Calculated properties

Formula  Symmetry  System  Functional  Remark  Isotropic ⁶⁹Ga hyperfine coupling a [MHz]  Axial ⁶⁹Ga hyperfine coupling b (A∥ = a + 2b) [MHz]
wurtzite GaN  P63mc  Mn on Ga's site next to S on N's site, charge 0, spin 5/2, about Cs symmetry, nucleus: Ga with 4 N at 1.91 to 1.96 Å, 3.22 Å from the atom with the most spin, mean of 2 alike  r2SCAN on HSE06 geometries  the isotropic part lacks core polarization; in a test radical the isotropic part was over 25% off the all-electron value  12.7  0.75